First-principles data

We ran r2SCAN+rVV10 on the band of the Ru-O stretch of OH bonded to Ru (one mode per cell) at the reacting site after the step O-Ru(C5H5)* + H2O → O-Ru(OH)* + CpH (earlier: RuCp2 binds at O-H and loses Cp as CpH) on (101) surface of α-cristobalite SiO$_{2}$ with 4.9 Q³ silanols/nm² (in-plane cell area of 1.6 nm²) (remark: the product may have lower forms) and found that its d$_{avg}$ of the bonds involved in the stretching mode is 1.929 Å and its Cartesian interatomic force constant along the bond is 17.5 eV/Å².